We ran r²SCAN on substitutional Cd on the Nb site in In1 Nb1 O4 (P2/c) (on 1 of 4 sublattice sites) and found that its cell spin magnetic moment is 3 μB and its largest on-site spin moment is 0.784 μB.

When Er substituting for Sn in ilmenite CdSnO3 (R-3) (1 in 8) is calculated with PBEsol, the cell spin magnetic moment is 4 μB and the largest on-site spin moment is 3.072 μB.

We ran HISS on a neutral vacant S site in Mn1 S2 Zr6 (P31m) (supercell of 27 atoms) (remark: doubtful) and found that its cell spin magnetic moment is 7.279 μB.

We ran r²SCAN on Pb substituting for Bi in MgBi2O6 (P42/mnm) (6.25% Pb) (remark: doubtful: the moment doesn't fit the electron count, so bands are partly filled on this k-mesh) and found that its cell spin magnetic moment is 0.740 μB and its largest on-site spin moment is 0.076 μB.

When substitutional C on the Se site in zinc-blende BeSe (on 1 of 27 sublattice sites) is calculated with PBEsol (remark: doubtful), the cell spin magnetic moment is 0.271 μB and the largest on-site spin moment is 0.052 μB.

When substitutional W on the In site in chalcopyrite AgInSe2 (I-42d) (on 1 of 8 sublattice sites) is calculated with TASK (remark: doubtful), the cell spin magnetic moment is 1.074 μB and the largest on-site spin moment is 0.892 μB.

When substitutional P on the O site (2-fold site) in In2 O7 Ti2 (C2/m) (on 1 of 21 sublattice sites) is calculated with vdW-DF, the cell spin magnetic moment is 1 μB and the largest on-site spin moment is 0.729 μB.

When substitutional Hf on the Nb site in As1 Nb1 O5 (P4/n) (on 1 of 4 sublattice sites) is calculated with PBEsol, the cell spin magnetic moment is 1 μB and the largest on-site spin moment is 0.467 μB.

When Zr substituting for Sc (site 1 of 2) in MgSc2GeO6 (R3) (1 in 14) is calculated with r²SCAN+rVV10, the cell spin magnetic moment is 0.987 μB and the largest on-site spin moment is 0.290 μB.

We ran r²SCAN+rVV10 on substitutional Cu on the Pd site in Br6 Fr2 Pd1 (Fm-3m) (on 1 of 4 sublattice sites) (remark: doubtful: the moment doesn't fit the electron count, so bands are partly filled on this k-mesh) and found that its cell spin magnetic moment is 1.839 μB and its largest on-site spin moment is 0.528 μB.

When substitutional Sr on the Rb site in H6 Ir1 K2 Rb1 (Fm-3m) (on 1 of 4 sublattice sites) is calculated with PBEsol (remark: doubtful), the cell spin magnetic moment is 0.407 μB and the largest on-site spin moment is 0.039 μB.

We ran PBEsol on substitutional Er on the Sr site (8-fold site) in Hf1 O3 Sr1 (Cmcm) (with 25% erbium) (remark: doubtful) and found that its cell spin magnetic moment is 2.197 μB and its largest on-site spin moment is 2.249 μB.

When substitutional Cd on the Al site (site 1 of 2) in Al4 O7 Sr1 (C2/c) (on 1 of 16 sublattice sites) is calculated with PBEsol, the cell spin magnetic moment is 1 μB and the largest on-site spin moment is 0.186 μB.

When substitutional K on the Sr site in Ba1 Cl1 N1 Sr1 (R3m) (on 1 of 7 sublattice sites) is calculated with TASK, the cell spin magnetic moment is 0.994 μB and the largest on-site spin moment is 0.203 μB.

We ran PBEsol on P substituting for C in TlBC4N4 (C2/c) (1 in 16) (remark: doubtful: it relaxed to a cell whose proportions differ from the given one's by over 8%) and found that its cell spin magnetic moment is 1 μB and its largest on-site spin moment is 0.304 μB.

When a neutral Mg vacancy (site 2 of 2) in MgCd2S3 (Cm) (36-atom cell) is calculated with LDA, the cell spin magnetic moment is 0.000 μB and the largest on-site spin moment is 0.000 μB.

We ran r²SCAN+D3(BJ) on substitutional Ta on the In site (site 2 of 2) in rhombohedral InSe (on 1 of 14 sublattice sites) and found that its cell spin magnetic moment is 2 μB and its largest on-site spin moment is 1.077 μB.

When substitutional P on the Te site (site 2 of 2) in Mo2 Se2 Te4 W1 (P-6m2) (on 1 of 16 sublattice sites) is calculated with PBEsol (remark: doubtful), the cell spin magnetic moment is 0.000 μB and the largest on-site spin moment is 0.000 μB.

When a neutral vacant Cd site (site 2 of 3) in Cd1 S1 (R3m) (supercell of 24 atoms) is calculated with PBEsol (remark: doubtful: the moment doesn't fit the electron count, so bands are partly filled on this k-mesh), the cell spin magnetic moment is 0.684 μB and the largest on-site spin moment is 0.112 μB.

We ran r²SCAN+rVV10 on substitutional Pt on the Ag site (4-fold site) in Ag2 S3 Si1 (P21/c) (on 1 of 8 sublattice sites) and found that its cell spin magnetic moment is 1 μB and its largest on-site spin moment is 0.359 μB.

When Ni substituting for Cu in CaCuAs (P31m) (1 in 9) is calculated with LDA (remark: doubtful), the cell spin magnetic moment is 0.479 μB and the largest on-site spin moment is 0.238 μB.

When a neutral vacant O site (site 4 of 8) in Bi1 Mn7 O12 (Cm) (supercell of 40 atoms) is calculated with HSEsol, the cell spin magnetic moment is 57.96 μB and the largest on-site spin moment is 4.144 μB.

When P substituting for Ge (site 1 of 8) in SnGe8Si3 (P3m1) (1 in 32) is calculated with HSE06 (remark: doubtful), the cell spin magnetic moment is 0.000 μB and the largest on-site spin moment is 0.000 μB.

When a neutral Y vacancy (site 3 of 4) in Y6ScGaN8 (P2/m) (32-atom cell) is calculated with r²SCAN (remark: doubtful: the moment doesn't fit the electron count, so bands are partly filled on this k-mesh), the cell spin magnetic moment is 1.949 μB and the largest on-site spin moment is 0.396 μB.